Simulation summary

r2SCAN gives ordered Mg0.5Zn0.5O [Pmc21] (uniaxially strained by +1.6% along [100]) (remark: doubtful) a direction-averaged hole mass mh (harmonic mean) of 1.084 m_0.
PBE predicts that a sheet of ZnBi2Te4 (+2.4% biaxial strain in its plane) (remark: doubtful) has a direction-averaged hole mass mh (harmonic mean) of 0.413 m_0.
LDA gives Al4Ga4NP7 [Cm] (remark: doubtful: the gap is so narrow that the bands may be inverted) a direction-averaged hole mass mh (harmonic mean) of 0.244 m_0.
LDA gives ordered Sn0.5Si0.5SF [Pmn21] a direction-averaged hole mass mh (harmonic mean) of 1.159 m_0.
PBE predicts that CaPbTe2 [P4/mmm] (+0.8% biaxial strain in the (001) plane) (remark: doubtful) has a direction-averaged hole mass mh (harmonic mean) of 0.185 m_0.
PBE predicts that Ga4AlPAs4 [Cm] (+0.75% biaxial strain in the (001) plane) has a direction-averaged hole mass mh (harmonic mean) of 0.149 m_0.
PBEsol predicts that Ba2O6ScTa [Amm2] (same cell size and shape as ScPb2TaO6) (remark: doubtful) has a direction-averaged hole mass mh (harmonic mean) of 0.777 m_0.
revPBE gives LiInTe2 [P-4m2] a direction-averaged hole mass mh (harmonic mean) of 0.363 m_0, a modulus of rigidity (Hill average) of 10.95 GPa, a Hill Young's modulus EH of 28.38 GPa, a second-order elastic constant C11 of 47.64 GPa and a second-order elastic constant C12 of 8.82 GPa.
PBE gives ordered SrHf0.5Zr0.5O3 [I4/m] ((001) biaxial strain, ε∥ = -1.5%, ε⊥ = 0) (remark: doubtful) a direction-averaged hole mass mh (harmonic mean) of 2.529 m_0.
revTPSS predicts that Ba2O6PbTi [Pmm2] (uniaxially strained by -3.6% along [100]) (remark: doubtful) has a direction-averaged hole mass mh (harmonic mean) of 2.187 m_0.
r2SCAN gives Al2Ga2O8Si [Cm] (+1.5% (001) biaxial strain) a direction-averaged hole mass mh (harmonic mean) of 3.535 m_0, an energy relative to the unstrained structure of 5.195 meV/atom and a mean biaxial stress (tension positive) of 5.763 GPa.
PBE gives zinc-blende CdS [F-43m] a direction-averaged hole mass mh (harmonic mean) of 0.282 m_0. Measurements on CdS (phase not stated) find a hole mass of 0.8 m_e (weighted average).